Calculated properties

formula  system  method  remark  transition-state energy (relative to the free gas and the empty glass) [eV]
GeSe₂ glass  reaction Ge-Se + H2S → Ge-SH + H-Se of one molecule with one Ge-Se bond, at one 2.39 Å bond picked as typical, with the attacked Ge bonded to 4 Se, and the leaving Se to 1 Se and 1 Ge at an angle of 102° to the bond  r²SCAN on r²SCAN+rVV10 geometries  barely checked against measurements; a learned potential made the glass; probably about 0.2 eV too low, to judge by coupled cluster on molecules; the highest of 3 saddles; includes a lasting rearrangement of the glass  1.72